First-principles data

ordered KGa0.5Al0.5O2 (P2/m, monoclinic) by MACE-MPA-0 (machine-learned potential) => lowest Γ-point phonon frequency excluding acoustic modes (imaginary reported as negative) 123.3 cm-1
ordered Cs0.5K0.5H2N (Pm, monoclinic) by r2SCAN => volume per atom 16.3 Å3/atom
Bi1 Hg1 In1 Se1 (R3m, rhombohedral) by PET-OMAD-S (machine-learned potential) (remark: without LO-TO splitting) => highest optical phonon frequency at Γ 184 cm-1
Pt3Ni2Au (P4/mmm), at 2.5 GPa by r2SCAN (remark: doubtful; without LO-TO splitting) => highest optical phonon frequency at Γ 248 cm-1